First-principles data

When SbNiO3 [R3] is calculated with r²SCAN, the largest spin moment on one atom is 1.655 μB.
We ran r²SCAN on Ir2NiCa7O12 [R32] and found that its largest spin moment on one atom is 1.590 μB.
When PtMn3As [P-4m2] is calculated with r²SCAN (remark: doubtful: two programs disagree under PBEsol), the largest spin moment on one atom is 4.111 μB.
When a free-standing 2D crystal of CrPCl is calculated with WC, the largest spin moment on one atom is 2.343 μB.